Formula & Space group & Method & Elastic stiffness constant C$_{66}$ [GPa] \\
\hline
jacobsite (manganese ferrite) & - & DFT (r2SCAN) & 82.7 \\
Cr2AlC MAX phase & P63/mmc & DFT (r2SCAN) & 140 \\
mullite-type PbAlO(BO$_3$) & - & DFT (r2SCAN) & 61.9 \\